First-principles data

Sn2TeSe3 (Pm) by r²SCAN+rVV10 => averaged Sn self-IFC 130 N/m, averaged Te self-IFC 95 N/m, averaged Se self-IFC 93 N/m
LiOsF₆ (R-3, rhombohedral) by DFT-r2SCAN => averaged Li self-IFC 43 N/m, averaged Os self-IFC 937 N/m, averaged F self-IFC 173 N/m
alpha-PrB₃O₆ by DFT-r2SCAN => averaged Pr self-IFC 218 N/m, averaged B self-IFC 586 N/m, averaged O self-IFC 390 N/m
Fe₂TiO₄ (C2/c, monoclinic) by r²SCAN+U => averaged Fe self-IFC 153 N/m, averaged Ti self-IFC 303 N/m, averaged O self-IFC 187 N/m